Calculations on an isolated pair of neutral He and Y atoms (lowest electronic state found, spin-unrestricted) with scalar-relativistic PBE0 (remark: unlike r2SCAN's) yield a net number of unpaired spins (0.125 Å apart) of 3, a net number of unpaired spins (0.2 Å apart) of 3, a net number of unpaired spins (0.25 Å apart) of 3, a net number of unpaired spins (0.8 Å apart) of 1 and a net number of unpaired spins (0.9 Å apart) of 1. Calculations on an In atom (bonded to 3 C, and to O of the surface) of intact adsorbed InMe3 on a-SiO2 functionalized with OH at 4.1 groups/nm² (0.69 nm⁻² coverage) with r2SCAN ΔSCF on r2SCAN+rVV10 geometries (remark: its lab check passed, but had no case like this; one small patch, and a learned potential made the glass; the surface is metastable, as it has a lower form; its calibration, in a metal, may not carry over) yield a core-level In 3d5/2 binding energy (from the vacuum level of the adsorbate-free surface, calibrated to one measured line) of 449.68 eV. With r²SCAN, we obtain for an H atom (neighbours Zn at 1.77 Å (which has 4 O), Zn at 1.83 Å (3 O); nearest O at 2.49 and 2.50 Å) with the most spin in its sphere at interstitial H (charge 0; as H on metal; nearest metals Zn at 1.8 Å, Zn at 1.8 Å, Zn at 2.6 Å, Zn at 2.7 Å and Zn at 3.1 Å) in Ga-Zn-O in the amorphous phase (Ga:Zn at. ratio 1:5) (remark: a learned potential made the glass; the structure isn't a minimum in HSE06; this form is never the stable one in HSE06) an isotropic ¹H hyperfine coupling of 628 MHz, a principal ¹H hyperfine value (smallest in size) of 626 MHz, a principal ¹H hyperfine value (middle in size) of 628 MHz and a principal ¹H hyperfine value (largest in size) of 630 MHz. Calculations on the aqueous cleavage of the Si-O bond of Si(CH2NH2)(OH)2-OSiH3 (a cluster model of a low-k film or a silane's monolayer) by F⁻ (associative alternative to the lowest reaction path identified, at 1 M etchant with 3 more explicit waters) with ωB97M-V/SMD//B3LYP-D4 (remark: this method missed its lab check) yield a Gibbs energy barrier at 25 °C (largest rise from the reactants or any minimum reached first) of 45.1 kJ/mol. With r2SCAN on r2SCAN+rVV10 geometries, we obtain for a free-standing (101) slab of polar orthorhombic (Pca21) HfO2 with 8 cation layers (polar c axis, 36 Å² surface cell with 2 H2O adsorbed per face and 1 H⁺ moved from the P+ face to the P− face) (remark: not checked against measurements) a surface energy (mean of both faces, relative to the crystal and free H2O at 0 K) of 0.23 J/m², an energy relative to the bulk monoclinic (P21/c) phase and free H2O at 0 K of 126.1 meV per cation, an energy of the crystal that it was cut from relative to the bulk monoclinic (P21/c) phase of 61.7 meV per cation and an energy change from the bare film (per cell, taking up H2O, negative if favorable) of -8.503 eV. With HSE, we obtain for Sb on Te's site in α-As2Te3 [C2/m] (on the 4i site with 3 As neighbours at a mean 2.82 Å, with the pure elements as reservoirs) (remark: not checked against measurements) a formation energy with Fermi level in mid gap of 0.43 eV, a most stable charge with Fermi level in mid gap of -1 e, a formation energy with Fermi level at valence band top (charge +1) of 0.62 eV and a formation energy with Fermi level at valence band top (charge -1) of 0.81 eV. Calculations on an O atom (bonded to 1 In and 3 Ga; to 3 Ga without the defect; 2.46 Å from the defect) at interstitial H (charge -1; as H on metal; nearest metals Ga at 1.8 Å, In at 2.0 Å, Ga at 2.8 Å, Ga at 3.0 Å and Ga at 3.2 Å) in amorphous oxide with a metal composition of In:Ga:Zn = 2:3:1 with LAK on r2SCAN geometries (remark: such values missed their lab check; a learned potential made the glass; usually not the lowest form at this charge) yield a quadrupole coupling C_Q of ¹⁷O of 3.23 MHz. With r2SCAN+rVV10, we obtain for the reaction Si-C + NH3 → Si-NH2 + H-C of one molecule with one Si-C bond in amorphous hydrogenated silicon carbonitride (a-SiCN:H) containing 21 at.% hydrogen (Si46N32C26H28 model) (pre-reaction complex at one representative 1.9 Å Si–C bond, attacked Si coordinated by 2 N and 2 C, leaving C by 2 H and 2 Si at 107°, 110° and 112° to that bond) (remark: the glass is a bond-switching model; other bonds change too) a distance from the attacked Si to the leaving C of 1.97 Å, a distance from the attacked Si to the molecule's N of 3.09 Å, a distance from the molecule's N to the transferred H of 1.01 Å and a distance from the leaving C to the transferred H of 1.72 Å. With r2SCAN+rVV10, we obtain for isolated Cr atom on a suspended pristine GaS monolayer (as-landed position, N_sheet = 64 with PBC) a highest filled level relative to the vacuum (on the atom's side) of -5.29 eV and a lowest empty level relative to the vacuum (on the atom's side) of -3.65 eV. With r2SCAN ΔSCF on r2SCAN+rVV10 geometries, we obtain for a Mo atom (in MoO2; bonded to 2 O, and to 9 Al of the surface) of the adsorbed product of the step MoO2Cl* → MoO2* + Cl* (earlier: MoO2Cl2 dissociates at its bond to Cl) on adsorbate-free Al(111) (0.91 nm⁻² coverage) (remark: its lab check passed, but had no case like this; its calibration, in a metal, may not carry over; the product may have lower forms; less sure for a transition metal in a compound) a core-level Mo 3d5/2 binding energy (from the Fermi level, calibrated to one measured line) of 227.35 eV. Calculations on the reaction CN* → C* + N* on Si-terminated PtSi(011) (axes b < a < c) with harmonic transition-state theory on r2SCAN+rVV10//rev-vdW-DF2 (remark: the same calculation in rev-vdW-DF2 missed its lab check on barriers; the surface itself rearranges; a much lower path may exist) yield a log10 of the forward rate constant in s⁻¹ (200 °C) of -29.2, a log10 of the forward rate constant in s⁻¹ (300 °C) of -22.1, a log10 of the forward rate constant in s⁻¹ (400 °C) of -17.1 and a log10 of the backward rate constant in s⁻¹ (300 °C, per site at unit coverages) of 1.5. Calculations on Fe on Si's site in Si2N2O [Cmc21] (charge +1, spin 3/2, about C1 symmetry, nucleus: O with 1 Si at 1.64 Å and 1 Fe at 1.74 Å, 1.74 Å from the atom with the most spin) with r2SCAN on HSE06 geometries (remark: the ground state is unsure; in a test radical the isotropic part was over 25% off the all-electron value) yield an isotropic ¹⁷O hyperfine coupling a of -17.5 MHz and an axial ¹⁷O hyperfine coupling b (A∥ = a + 2b) of -6.18 MHz. With transition-state theory on optB88-vdW//r2SCAN+rVV10, we obtain for the reaction Ru(tmm)(CO)3 → Ru(tmm)(CO)2* + CO* (Ru(tmm)(CO)3 = tricarbonyl(trimethylenemethane)ruthenium) at a full inhibitor layer of isopropanol (bound by iPrOH → C3H7O* + ½ H2; 3.8 per nm²), less one molecule per cell, on clean ruthenium (0001) surface (supercell area 1.57 nm², p_gas = 10 Pa) (remark: not checked against measurements; an unconfirmed saddle; the inhibitors move aside, over an unknown barrier; with estimated vibrations) a Arrhenius activation energy of the reaction from the adsorbed state (250 °C) of 0.26 eV, a log10 of the rate constant of the reaction from the adsorbed state in s⁻¹ (250 °C) of 10.6, a log10 of the reverse rate constant in s⁻¹ (250 °C) of 9.9 and a log10 of the forward rate per site in s⁻¹, ignoring the reverse reaction (250 °C) of 4.2. Calculations on a surface Ge atom (bonded to H, 2 Ge and Si; 1.5 Å below the surface's top heavy atom) of Si0.5Ge0.5(100) with all dimers as OH–Si–Ge–H, alternating in orientation along the row with HSE06 ΔSCF on r2SCAN+rVV10 geometries (remark: one random arrangement of the alloy; a 3p hole stands in for the 3d one) yield a core-level Ge 3d5/2 binding energy (from the vacuum level, calibrated to one measured line) of 33.59 eV and a core-level Ge 3d5/2 binding-energy shift (relative to the substrate's own line) of 0.17 eV. With RPBE//rev-vdW-DF2, we obtain for the elementary step SiH3SiH2SiH2* + * → SiH2SiH2* + SiH3* on tetragonal WSi2(112) with Si termination an activation barrier from the adsorbed reactant of 0.81 eV. Calculations on gaseous AlMe2(GeH3)⁻ (doublet, anion of: (germyl)dimethylaluminium) with ωB97X-D3(BJ) yield a Hirshfeld charge on the Al atom of 0.07 e, a Hirshfeld charge on each methyl ligand of -0.33 e, a Hirshfeld charge on the germyl ligand of -0.41 e, a Hirshfeld spin population on the Al atom of 0.72, a Hirshfeld spin population on each methyl ligand of 0.08 and a Hirshfeld spin population on the germyl ligand of 0.13.